DFT results

When O vacancy in amorphous In–Ga–Zn–O with a cation ratio In:Ga:Zn of 3:2:1 (electron chemical potential at the CBM, 32 sampled sites that can bind excess electrons) is calculated with HISS (remark: a learned potential made the glass; not checked against measurements), the percentage of sites with q = 0 as the lowest-energy charge state is 53 % and the percentage of sites with q = +2 as the lowest-energy charge state is 47 %.